Ruddlesden–Popper F<sub>4</sub>K<sub>2</sub>Ni(001) slab, 13.0 Å thick by hybrid DFT (HSE06) (remark: not the ground state) -> E<sub>vac</sub> − E<sub>VBM</sub> 5.9 eV
monoclinic BGa<sub>4</sub>NP<sub>4</sub>(010) slab [Cm], 3.6 Å thick by HSE03 -> E<sub>vac</sub> − E<sub>VBM</sub> 5.9 eV
scheelite-type BiF<sub>4</sub>Li(001) slab, 5.6 Å thick by DFT (PBEsol) -> E<sub>vac</sub> − E<sub>VBM</sub> 7.7 eV
orthorhombic ordered InAs<sub>0.8</sub>Sb<sub>0.2</sub>(100) slab [Imm2], 6.6 Å thick by HISS+SOC -> E<sub>vac</sub> − E<sub>VBM</sub> 5.4 eV